DFT results

With rVV10, we obtain for Pd3 S8 V2 (#164) a C13 of 15.05 GPa, a C33 of 23.76 GPa, a C44 of 10.73 GPa and a Poisson's ratio (Hill) of 0.312. Calculations on neutral Ge_Al in Al1 Co6 Ge1 (#123) (calculated in a cell of 32 atoms) with SOGGA yield a mean density of states in a window of roughly ±0.4 eV centred on EF of 1.235 states/eV per atom, a spin polarisation near the Fermi level of -64.37 %, a total magnetic moment per cell of 30.93 μ_B and a maximum site-projected spin moment of 1.591 μ_B.